Simulation summary

r²SCAN+D3(BJ)-ATM run on BaSi₄O₉ [P-6c2], iridium substitutional on silicon (4-fold site), substitution level 1/8 finished: total magnetization of the cell = 1 μB, maximum spin magnetic moment on a single atom = 0.405 μB
r²SCAN0 run on PbCd5S3Se3 [Cm], neutral Cd vacancy (site 3 of 5), 36-atom cell finished: total magnetization of the cell = 2 μB, maximum spin magnetic moment on a single atom = 0.219 μB